Simulation summary

Ge1 Li2 Sn3 Te6 in C2/m was studied in PBEsol, where its enthalpy of formation equals -0.40 eV/atom. S2 Se2 Sr5 Te1 in Immm was studied in LDA (remark: doubtful: it includes the strain energy of another functional's geometry), where its enthalpy of formation equals -2.20 eV/atom. Within r2SCAN, Te1 Ti3 in Pm3̄n is found to have an enthalpy of formation of -0.39 eV/atom. VPt4Ge3 in I4/mmm was studied in SCAN (remark: doubtful), where its enthalpy of formation equals -0.30 eV/atom. Within HSE06, Al1 Ni2 V1 in Fm3̄m (remark: doubtful: it includes the strain energy of another functional's geometry) is found to have an enthalpy of formation of -0.41 eV/atom. Within PBEsol, BaCd2 in Imma is found to have an enthalpy of formation of -0.34 eV/atom. Ge3 Pd7 Si1 in P6̄m2 was studied in r2SCAN, where its enthalpy of formation equals -0.36 eV/atom. Ga2 Ni2 Pb1 in P6₃/mmc was studied in MACE-MPA-0 (machine-learned potential), where its enthalpy of formation equals -0.11 eV/atom. Within r2SCAN, Sn2CdZnSe4 in I-42m is found to have an enthalpy of formation of -0.40 eV/atom. Br1 I6 K1 in C2/m was studied in BEEF-vdW (remark: doubtful: it includes the strain energy of another functional's geometry), where its enthalpy of formation equals -0.65 eV/atom. TaTiAlMo5 in I4mm was studied in optPBE-vdW, where its enthalpy of formation equals -0.07 eV/atom. Cr1 Hg3 in I4/mmm was studied in mBEEF (remark: not the ground state), where its enthalpy of formation equals 0.21 eV/atom. Within r2SCAN+D3(BJ), Si3CSe8 in C2 is found to have an enthalpy of formation of -0.09 eV/atom. Within optPBE-vdW, Ni1 Sb2 Se6 in C2/m (remark: doubtful: it includes the strain energy of another functional's geometry) is found to have an enthalpy of formation of -0.08 eV/atom. Within PBEsol, Ni2In-type Cu₂In is found to have an enthalpy of formation of 0.06 eV/atom. When it is measured, the formation enthalpy is -24 kJ/mol (η). Within BEEF-vdW, Co2 Fe2 Ni5 in C2/m (remark: doubtful: it includes the strain energy of another functional's geometry) is found to have an enthalpy of formation of -0.01 eV/atom. CoMoIrRh in Pmmm was studied in r2SCAN, where its enthalpy of formation equals -0.07 eV/atom. Within PBEsol, Co3 Fe3 Ni1 in I4mm is found to have an enthalpy of formation of 0.02 eV/atom. Within r2SCAN, Ag1 Au1 In8 in C222 is found to have an enthalpy of formation of -0.09 eV/atom. Co3 Ge4 Ni1 in Pm was studied in PBEsol, where its enthalpy of formation equals -0.32 eV/atom. Within r2SCAN, Au3 Fr1 K2 Sb2 in R3̄m is found to have an enthalpy of formation of -0.56 eV/atom. Nb2MoO8 in C2/m was studied in PBEsol, where its enthalpy of formation equals -2.46 eV/atom. Mo1 Ti4 in R3̄m was studied in RPA@r2SCAN, where its enthalpy of formation equals 0.01 eV/atom. Within PBEsol, Bi1 K2 Mg2 Sb1 in I4̄m2 is found to have an enthalpy of formation of -0.54 eV/atom.